Simulation summary

Calculations on NiCrV4 in P4/mmm with r²SCAN+rVV10 yield an average volume per atom of 12.3 Å^3/atom.
With r²SCAN+rVV10, we obtain for NiIr4 in R-3m (-3% biaxial strain parallel to (0001)) a DOS within ~0.2 eV of EF of 1.067 states/eV per atom, an energy difference ΔE with respect to the unstrained lattice of 66.60 meV per atom and an average in-plane normal stress (+ tensile, − compressive) of -28.30 GPa.